{"compound": "tetragonal SrPb4Te5", "space_group": "I4/mmm", "method": "r2SCAN+rVV10", "modulus of elasticity in shear [GPa]": 25, "Young's modulus (Y) [GPa]": 62}
{"compound": "rhombohedral V2Mo3", "space_group": "R-3m", "system": "(10-17) face", "method": "DFT (r2SCAN)", "work function φ [eV]": 3.7}
{"compound": "alpha-SnO", "space_group": "P4/nmm", "method": "DFT-PBEsol", "formation energy [eV atom⁻¹]": -1.3, "observed": "formation enthalpy -285.8 kJ/mol (romarchite)"}
{"compound": "orthorhombic RbAgHgTe2", "space_group": "Pnma", "system": "(010) face", "method": "r2SCAN+rVV10", "surface formation energy [J m-2]": 0.4}
{"compound": "triclinic Ca2Se7O16", "space_group": "P1", "system": "temperature: 300", "method": "DFT (r2SCAN)", "c-axis κ_lat at 300 K from first-principles Boltzmann transport (r²SCAN) [W/m·K]": 0.67}
{"compound": "monoclinic Cs3KPdPtC4", "space_group": "Cm", "method": "DFT (r2SCAN)", "formation energy [eV atom⁻¹]": -0.1}
{"compound": "orthorhombic AlGe3O8", "space_group": "Cmmm", "method": "r2SCAN+rVV10, from the Fermi surface", "average unscreened plasma frequency [eV]": 1.81}
{"compound": "hexagonal Pb4Bi3", "space_group": "P6_3/m", "system": "(10-10) face", "method": "r2SCAN+rVV10", "remark": "perhaps lowered by a distortion", "surface formation energy [J m-2]": 0.4}
{"compound": "orthorhombic Bi2Te3 (bismuth telluride)", "space_group": "Immm", "method": "HSE06+D3", "remark": "without spin-orbit coupling", "computed band gap [eV]": 0.1, "observed": "Bi2Te3 (trigonal, R-3m): band gap 0.13 eV"}
{"compound": "orthorhombic LiBaYSe3", "space_group": "Cmcm", "method": "hybrid DFT (HSE06)", "computed minimum vertical gap between the valence and conduction bands [eV]": 2.48}
{"compound": "monoclinic Ge3TeSe2", "space_group": "C2/m", "method": "r2SCAN+rVV10", "mass density [g/cc]": 5.46, "decomposition energy ΔEd (compound minus competing phases) [meV/atom]": 9, "cohesive energy [eV atom⁻¹]": 3.52, "total density of states (TDOS) at EF [per eV per atom]": 0.03}
{"compound": "hexagonal WRe14Ru", "space_group": "P-6m2", "method": "DFT (r2SCAN)", "magnetization M [μ_B/atom]": 0.0}
{"compound": "SrHfO3", "space_group": "Pnma", "method": "DD-r2SCANH with spin-orbit coupling", "difference between the lowest direct and fundamental band gaps (E_dir − Eg) in DD-r2SCANH [eV]": 0.00}
{"compound": "InGaTe2", "space_group": "R3m", "system": "temperature: 600, bands: hse06, doping: 19", "method": "r2SCAN's bands fitted to HSE06's (with spin-orbit coupling)", "HSE06+SOC band gap of the bands used (negative for band overlap) [eV]": 0.65}
{"compound": "trigonal BaPb2", "space_group": "P-3m1", "method": "DFT (r2SCAN)", "formation energy [eV atom⁻¹]": -0.6}
{"compound": "tetragonal CdSi7P2", "space_group": "I-4m2", "system": "(001) face", "method": "DFT (r2SCAN)", "ionization potential [eV]": 3.7}